DFT results

At the AM05 level, InLaS$_{2}$ [R$\bar{3}$m] (pressurized to 1 GPa) shows a harmonic average of the effective mass of holes over crystal directions of 0.366 m0. According to optB88-vdW, O1-nickel dioxide (under uniaxial strain of -1.6% in the [1$\bar{1}$00] direction) (remark: doubtful: it relaxed to a cell whose proportions differ from the given one's by over 8%) has a harmonic average of the effective mass of holes over crystal directions of 3.250 m0, an energy relative to the unstrained structure of 2.368 meV per atom and a uniaxial stress (tension positive) of -4.921 GPa. At the r²SCAN level, barium antimonate [C2/c] shows a harmonic average of the effective mass of holes over crystal directions of 2.013 m0. At the r²SCAN level, Cs4ZnCdSb2H2 [Pm] (remark: doubtful) shows a harmonic average of the effective mass of holes over crystal directions of 0.408 m0. At the MVS level, Cl$_{2}$FSn [I4/mmm] (pressurized to 4 GPa) (remark: doubtful) shows a harmonic average of the effective mass of holes over crystal directions of 0.483 m0. At the LDA level, F$_{6}$LiNRb$_{2}$ [Fm$\bar{3}$m] (remark: doubtful) shows a harmonic average of the effective mass of holes over crystal directions of 3.333 m0. According to r2SCAN+rVV10, C16H11IO [P1] has a harmonic average of the effective mass of holes over crystal directions of 2.369 m0. According to PBEsol, O$_{9}$P$_{2}$Ti$_{2}$ [P2$_{1}$/c] (remark: doubtful) has a harmonic average of the effective mass of holes over crystal directions of 7.002 m0.